Compound; Symmetry; System; Theory; Remark; Result
NaHP2O6; R32, no. 155; -; DFT-PBEsol; -; "density 4.133 g/cm^3; mean nearest-neighbour distance 1.717 angstrom; lattice parameter a 4.618 angstrom; c lattice constant 11.88 angstrom; avg. NN distance at the Na site (3 neighbors) 1.988 angstrom"
ThTi2O6; C2/m, no. 12; -; DFT-r2SCAN; -; theoretical Eg (direct) 3.697 eV
W5S6Se4; Cm, no. 8; -1.6% biaxial strain in the (001) plane; PBE+D3(BJ); -; average volume per atom 18.0 Å³ per atom
wurtzite MgSe; P63mc; -; PBE+D3(BJ); without LO-TO splitting; highest-frequency Γ mode without LO–TO splitting 298 cm^-1
Ca2Cd2AlAs; P-6; -; DFT-PBEsol; -; DOS near EF (about ±0.4 eV) 0.288 states/eV per atom
orthorhombic Ag3Sn; -; +4.5% biaxial strain in the (010) plane, other dimensions held; DFT (LDA); -; DOS near EF (about ±0.2 eV) 0.289 states/eV per atom
CuPt-ordered Ga2PAs; R3m, no. 160; -; DFT-PBEsol; -; bulk elastic modulus 77 GPa
YInGa4Al2N8; Pm, no. 6; -; DFT-PBE; -; average electron effective mass 0.20 m_0
MoSi3C4; P3m1; -; optB88-vdW; -; E_f 0.02 eV/atom
La2CuTiSe6; Fm-3m, no. 225; -; MACE-MPA-0 (machine-learned potential); without LO-TO splitting; highest-frequency Γ mode without LO–TO splitting 252 cm^-1
Sr3MgO4; P4/mmm, no. 123; -; LDA (VWN); -; theoretical band gap 2.89 eV
Sc5Ge3; P63/mcm, no. 193; -; DFT-r2SCAN; -; theoretical band gap 0.00 eV